With r2SCAN+D3(BJ)-ATM, we obtain for VCu₄Ru₄ (No. 139) (remark: doubtful: it includes the strain energy of another functional's geometry) a ΔH_mix relative to VRu₈ (I4/mmm) and VCu₈ (I4/mmm) of 85.49 meV atom⁻¹.